Calculated properties

a regular Si-Si bond with added H and NH2 near the interface of nitrided SiO2 on Si(001), 1.2 Å into the Si from interface 1 by DFT (r2SCAN) (remark: one site in one model; one charge is only metastable; a lower structure may be missing; the same calculation in HSE06 missed its lab check) -> ε(+2/0) − E_VBM, Si -0.43 eV, ε(+1/0) − E_VBM, Si -0.86 eV
interstitial O near the interface of HfO2/SiO2 on Si(110), 0.9 Å into the amorphous SiO2 from interface 3, the second interface of SiO2 with HfO2, bonded to 1 Hf + 1 O + 1 Si at charge 0, bonded to 1 Hf + 1 Si at charge -2 by HISS (remark: one site in one model; includes a wider rearrangement of the stack; not converged with the cell's size; the same calculation in HSE06 missed its lab check) -> ε(0/-2) − E_VBM, Si 0.00 eV